{"compound": "α-cristobalite SiO2(101) with a single-silanol density of 4.9 nm⁻²", "system": "reaction O-W(NtBu)2(NMe2)* + NH2 → O-W(NtBu)2(NMeCH2)* + NH3 (hydrogen abstraction by a radical; following O-H* + W(NtBu)2(NMe2)2 → O-W(NtBu)2(NMe2)* + HNMe2; the grafted W is bonded to one O of the surface), periodic cell with a 1.63 nm² cross section", "method": "HSE06-D3(BJ)//r2SCAN+rVV10", "computed HOMO–LUMO gap of the thin slab before reaction (including surface states) [eV]": 5.08, "slab HOMO energy vs. vacuum before reaction [eV]": -6.15, "slab LUMO energy relative to vacuum before the reaction step [eV]": -1.07, "computed HOMO–LUMO gap of the thin slab at the TS (including surface states) [eV]": 2.64, "computed band gap of the thin slab after the reaction step (surface states included, any gas-phase product removed) [eV]": 2.20, "top of the slab's occupied states referenced to vacuum after the step once any gaseous product has left [eV]": -4.53}